First-principles data

compound  symmetry  system  theory  remark  net spin on all the C atoms [electrons]  net spin on all the P atoms [electrons]  net spin on all the Si atoms [electrons]
4H-SiC  P63mc  C on Si's site next to P on Si's site, 4H polytype, charge 0, spin 1/2, on the quasi-cubic site of Si and the quasi-cubic site of Si, about C1 symmetry  PBEsol on HSE06 geometries  this charge is never the stable one  0.69  0.01  0.31